DFT results

| Compound | Space group | Case | Functional | Remark | Result |
|---|---|---|---|---|---|
| GaN:Ca,Zr (8.33 and 8.33 cat%, respectively), layered hexagonal structure with the layers fixed flat | - | fully relaxed, single Ga₄₀Ca₄Zr₄N₄₈ SQS | PBEsol | not checked against measurements | energy relative to the wurtzite phase 316.0 meV per formula unit |
| the 180° domain wall on (010) in polar orthorhombic (Pca21) Hf0.5Zr0.5O2 | - | with the tetragonal pattern kept and the polar layers in register, cations ordered in planes that alternate along c, at -2% biaxial strain across the polar axis | PBEsol | not checked against measurements | wall energy 396.2 mJ/m²; barrier for the whole wall to move one step (with oxygen staying in its cation tetrahedron) 38.5 mJ/m²; change in polarization across the wall (with oxygen staying in its cation tetrahedron) 121.3 μC/cm² |
| reaction MoOCl4* + SiH3* → MoOCl3* + SiH3Cl* on Mo/Si-terminated tetragonal MoSi2(110) | - | - | r2SCAN+rVV10//rev-vdW-DF2 | this method puts whole depositions too far uphill | reaction energy (each species adsorbed separately) -0.69 eV |
| an NbOI2-type monolayer of NbOCl2 | - | at +2% strain along the metal-oxygen chain axis with the other axis held, in a form with no polar shift, on the polar form's lattice | PBEsol | not checked against measurements | energy relative to the polar form 153.89 meV per 8-atom cell |
| free pair of neutral nickel and copper atoms | - | lowest potential curve found, separated-atom asymptote set to zero | scalar-relativistic LDA | not checked against measurements | interaction energy (2 Å apart) -2.768 eV |
| indium monophosphide | F4̄3m, #216 | ordered alloy with C on 1 of 8 In sites, neutral In₇CP₈ supercell, space group F4̄3m, (111)[112̄] shear, all other stress components relaxed | r²SCAN | on a coarse k-mesh that may miss the band edges | band gap (from the highest filled to the lowest empty level, so zero if the guest adds carriers, at r2SCAN's highest stress) 0.00 eV |
| the reaction SiH3CH3* → CH3* + SiH3* on Mo(110) | - | - | rev-vdW-DF2 | it probably has a faster way to split | C-Si distance in the transition state (breaking bond) 2.45 Å; magnitude of the transition state's imaginary frequency (rigid slab) 291 cm-1; net Bader charge on the adsorbate in the transition state -0.79 e; zero-point correction to the forward barrier -0.06 eV |
| single tantalum atom substituted into the ruthenium lattice 2.1 Å beneath the (0001) face | - | - | rev-vdW-DF2 | - | height of Ta above the clean surface's top atoms -2.00 Å; displacement of Ta from the lattice site 0.06 Å; distance from Ta to the nearest Ru 2.61 Å; Bader charge of Ta 1.29 e; largest displacement of a host atom 0.08 Å |
| hexagonal Ba1 Sn5 | P6/mmm, #191 | at the r2SCAN equilibrium geometry | HSE06 + Boltzmann transport with a constant relaxation time | the same calculation in r2SCAN missed its lab check on Hall coefficients for a constant mean free path; so anisotropic that a polycrystal's value can lie far from the mean | ordinary weak-field Hall coefficient at 295 K (negative if electron-like) (field along a) 2.01 ×10⁻¹⁰ m³/C; ordinary weak-field Hall coefficient at 295 K (negative if electron-like) (field along c) -0.696 ×10⁻¹⁰ m³/C; ordinary weak-field Hall coefficient at 295 K (negative if electron-like) (averaged over directions) 1.11 ×10⁻¹⁰ m³/C |
| 1H-TaS₂ monolayer, free-standing, with one top-side S point vacancy and one Ir atom | - | adsorption site on approach from below | rev-vdW-DF2 | the same calculation in r2SCAN+rVV10 missed its lab check | height above the sheet's mid-plane -1.75 Å |
| wurtzite GaN with Ge on 6.25% of the cation sites and compensating vacancies on 2.08% of the cation sites | - | stress-free, one quasi-random Ga44Ge3N48 cell | LDA | the same calculation in r2SCAN+rVV10 missed its lab check | optical permittivity perpendicular to c 5.70; optical permittivity along c 5.85 |
| Ni(CH₂CHCH₂)₂ adsorbed on the Ni/Si termination of NiSi(111) | - | - | r2SCAN+rVV10//rev-vdW-DF2 | the same calculation in rev-vdW-DF2 missed its lab check on binding energies | harmonic free energy of adsorption at 10 Pa (200 °C) -2.13 eV; harmonic free energy of adsorption at 10 Pa (300 °C) -1.85 eV; harmonic free energy of adsorption at 10 Pa (400 °C) -1.56 eV |
| orthorhombic Al1 Lu1 Si1 | Cmcm, #63 | r²SCAN geometry, a < c < b setting | LAK + Boltzmann transport with a constant relaxation time | the same calculation in r2SCAN missed its lab check on Hall coefficients for a constant mean free path; the mean Hall coefficient's sign depends on the scattering that is assumed; so anisotropic that a polycrystal's value can lie far from the mean | ordinary weak-field Hall coefficient at 295 K (negative if electron-like) (field along a) -2.02 ×10⁻¹⁰ m³/C; ordinary weak-field Hall coefficient at 295 K (negative if electron-like) (field along b) -3.13 ×10⁻¹⁰ m³/C; ordinary weak-field Hall coefficient at 295 K (negative if electron-like) (field along c) 3.98 ×10⁻¹⁰ m³/C; ordinary weak-field Hall coefficient at 295 K (negative if electron-like) (averaged over directions) -0.390 ×10⁻¹⁰ m³/C |
| CH₂C* → CH₂* + C* on N/Ti-terminated TiN(100) | - | - | r2SCAN+rVV10//rev-vdW-DF2 | the same calculation in rev-vdW-DF2 missed its lab check; the surface itself rearranges; only an estimate, as no saddle converged; the top lies below the separated reactants or products | activation barrier from the adsorbed reactant 1.64 eV |
| H–O bond scission of OH* to H* + O* over the Al/Co termination of CoAl(110) | - | - | optB88-vdW//rev-vdW-DF2 | not checked against measurements | reaction energy (each species adsorbed separately) -0.68 eV |
| clean Si(111)-2×2 with adatoms | - | band of the antisymmetric Si-H stretch of SiH2 bonded to two Si (one mode per cell) at the reacting site after the step Si2H6(g) → Si2H5* + H* (at an adatom and the nearest rest atom (bare Si and bare Si)), cell area 1.5 nm² | r2SCAN+rVV10 | the product may have lower forms | harmonic wavenumber 2178 cm-1; anharmonic wavenumber (Morse estimate) 2100 cm-1; harmonic wavenumber with D in place of H 1573 cm-1 |